Computed values

- AuKRbSb in #11, neutral potassium-site vacancy (V_K), cell size N_atoms = 32: DFT-r2SCAN net magnetic moment of the simulation cell (spin only) 1 Bohr magnetons
- Al4In3N8Sc in #5, carbon dopant on a nitrogen site (C_N) (site 1 of 4), 1 in every 16 substituted: DFT (LDA) net magnetic moment of the simulation cell (spin only) 1 Bohr magnetons, largest on-site spin moment 0.508 Bohr magnetons
- CuS2Sb in #2, nickel dopant on a copper site (Ni_Cu) (2-fold site), 1 in every 8 substituted: DFT-PBEsol net magnetic moment of the simulation cell (spin only) 1 Bohr magnetons, largest on-site spin moment 0.476 Bohr magnetons
- ScIn2CrS6 in R3, neutral Sc-on-In antisite (site 1 of 2), 40-atom cell: DFT-r2SCAN net magnetic moment of the simulation cell (spin only) 12 Bohr magnetons, largest on-site spin moment 2.867 Bohr magnetons
- GaInO3 II, nickel dopant on a gallium site (Ni_Ga), 1 in every 8 substituted: DFT-PBEsol net magnetic moment of the simulation cell (spin only) 1 Bohr magnetons, largest on-site spin moment 0.717 Bohr magnetons
- Al4As2GaP3 in #8, neutral arsenic-site vacancy (V_As) (next to 3 Al and 1 Ga), cell size N_atoms = 30: DFT-PBEsol (remark: doubtful: it relaxed to a cell whose proportions differ from the given one's by over 8%) net magnetic moment of the simulation cell (spin only) 0.325 Bohr magnetons, largest on-site spin moment 0.043 Bohr magnetons
- ZrSn4S4Se6 in P3m1, neutral Se vacancy (site 5 of 6), 45-atom cell: r2SCAN+D3(BJ) (remark: doubtful: the moment doesn't fit the electron count, so bands are partly filled on this k-mesh) net magnetic moment of the simulation cell (spin only) 1.75 Bohr magnetons, largest on-site spin moment 0.310 Bohr magnetons
- NaCl-type ScSe, titanium dopant on a scandium site (Ti_Sc), 1 in every 16 substituted: DFT-HSE06 (remark: doubtful) net magnetic moment of the simulation cell (spin only) 0.360 Bohr magnetons, largest on-site spin moment 1.595 Bohr magnetons
- F6NaSrV in #149, neutral interstitial hydrogen (H_i), cell size N_atoms = 27: DFT-PBEsol net magnetic moment of the simulation cell (spin only) 7 Bohr magnetons, largest on-site spin moment 1.992 Bohr magnetons
- As4Co3La2Rh in #115, scandium dopant on a lanthanum site (Sc_La), with 12.5% scandium: DFT-PBEsol (remark: doubtful: the k-mesh, or the interpolation on it, may be too coarse) net magnetic moment of the simulation cell (spin only) 2.538 Bohr magnetons, largest on-site spin moment 0.704 Bohr magnetons
- Cd3Mg2S6Zn in #156, copper dopant on a cadmium site (Cu_Cd) (site 1 of 3), 1 in every 12 substituted: DFT-HSE06 (remark: doubtful) net magnetic moment of the simulation cell (spin only) 1 Bohr magnetons
- Li2CaHfF8 in I-4, neutral Hf interstitial, 24-atom cell: DFT-r2SCAN net magnetic moment of the simulation cell (spin only) 2 Bohr magnetons, largest on-site spin moment 0.274 Bohr magnetons
- Ba3ScFe2O9 in P-3m1, neutral Sc-on-Ba antisite (site 2 of 2), 30-atom cell: HSE12s net magnetic moment of the simulation cell (spin only) 15 Bohr magnetons, largest on-site spin moment 4.202 Bohr magnetons
- K3NbO9Ta2 in #65, neutral oxygen-site vacancy (V_O) (site 2 of 4), cell size N_atoms = 30: DFT-PBEsol (remark: doubtful: the moment doesn't fit the electron count, so bands are partly filled on this k-mesh) net magnetic moment of the simulation cell (spin only) 1.266 Bohr magnetons, largest on-site spin moment 0.135 Bohr magnetons
- layered LiNbO2, platinum dopant on a niobium site (Pt_Nb), 1 in every 8 substituted: AM05 (remark: doubtful) net magnetic moment of the simulation cell (spin only) 0.001 Bohr magnetons, largest on-site spin moment 0.000 Bohr magnetons
- KMgTlSiTe4 in I222, P substituting for Te, 1 in 16: vdW-DF-C09 net magnetic moment of the simulation cell (spin only) 1 Bohr magnetons, largest on-site spin moment 0.618 Bohr magnetons
- MgSSe3Zn3 in #8, antimony dopant on a magnesium site (Sb_Mg), 1 in every 4 substituted: DFT-HSE06 (remark: doubtful) net magnetic moment of the simulation cell (spin only) 0.500 Bohr magnetons, largest on-site spin moment 0.180 Bohr magnetons
- Zr2Fe3Ni in R-3m, neutral Fe-on-Zr antisite, 24-atom cell: DFT-PBEsol (remark: not the ground state; doubtful) net magnetic moment of the simulation cell (spin only) 18.67 Bohr magnetons
- YSeO3F in P21/c, H substituting for O (3-fold site), 1 in 12: r2SCAN+rVV10 net magnetic moment of the simulation cell (spin only) 1 Bohr magnetons
- chalcopyrite AgAlSe2, lead dopant on an aluminum site (Pb_Al), 1 in every 10 substituted: DFT-PBEsol net magnetic moment of the simulation cell (spin only) 0.925 Bohr magnetons, largest on-site spin moment 0.101 Bohr magnetons
- AlAs2In3P2 in #5, neutral aluminum on the arsenic site (Al_As), cell size N_atoms = 32: r2SCAN+D3(BJ)-ATM (remark: doubtful: the moment doesn't fit the electron count, so bands are partly filled on this k-mesh) net magnetic moment of the simulation cell (spin only) 0.667 Bohr magnetons, largest on-site spin moment 0.114 Bohr magnetons
- scheelite-type O4ScV in #88, gallium dopant on a vanadium site (Ga_V), 1 in every 8 substituted: DFT-PBEsol net magnetic moment of the simulation cell (spin only) 2 Bohr magnetons, largest on-site spin moment 0.252 Bohr magnetons
- Mg5NiO6 in C2/m, neutral H interstitial, 36-atom cell: mBJ net magnetic moment of the simulation cell (spin only) 5 Bohr magnetons, largest on-site spin moment 1.774 Bohr magnetons
- tetragonal rutile O2Sn, phosphorus dopant on an oxygen site (P_O), with 6.25% phosphorus: DFT-r2SCAN net magnetic moment of the simulation cell (spin only) 1 Bohr magnetons, largest on-site spin moment 0.525 Bohr magnetons
- Bi2O9Si3 in #176, titanium dopant on a bismuth site (Ti_Bi), 1 in every 4 substituted: PBEsol+SOC net magnetic moment of the simulation cell (spin only) 0.994 Bohr magnetons, largest on-site spin moment 0.793 Bohr magnetons, magnitude of the largest atomic orbital magnetic moment 0.003 Bohr magnetons
- Nb3Ni5Sb5 in #5, neutral nickel on the niobium site (Ni_Nb) (site 2 of 2), cell size N_atoms = 26: rev-vdW-DF2 (remark: doubtful) net magnetic moment of the simulation cell (spin only) 0.446 Bohr magnetons, largest on-site spin moment 0.178 Bohr magnetons
- CeO6Ti2 in #162, neutral interstitial fluorine (F_i), cell size N_atoms = 27: DFT-PBEsol net magnetic moment of the simulation cell (spin only) 1 Bohr magnetons, largest on-site spin moment 0.431 Bohr magnetons
- Ba3MnO9Sn2 in #164, lead dopant on a tin site (Pb_Sn), 1 in every 4 substituted: DFT-PBEsol net magnetic moment of the simulation cell (spin only) 6 Bohr magnetons, largest on-site spin moment 2.517 Bohr magnetons
- HfSSe9Sn4, chlorine dopant on a selenium site (Cl_Se) (site 2 of 9) in a sheet, 1 in every 18 substituted: DFT-PBEsol (remark: doubtful) net magnetic moment of the simulation cell (spin only) 0.313 Bohr magnetons, largest on-site spin moment 0.021 Bohr magnetons
- spinel Cu2GeO4, silicon dopant on a germanium site (Si_Ge), 1 in every 4 substituted: LDA+U net magnetic moment of the simulation cell (spin only) 0.000 Bohr magnetons, largest on-site spin moment 0.645 Bohr magnetons
- D019 AlNi3, neutral aluminum on the nickel site (Al_Ni), cell size N_atoms = 24: DFT-HSE06 (remark: doubtful) net magnetic moment of the simulation cell (spin only) 6.867 Bohr magnetons
- NaCl-type MgSe, manganese dopant on a magnesium site (Mn_Mg), 1 in every 27 substituted: DFT-HSE06 net magnetic moment of the simulation cell (spin only) 5 Bohr magnetons, largest on-site spin moment 4.623 Bohr magnetons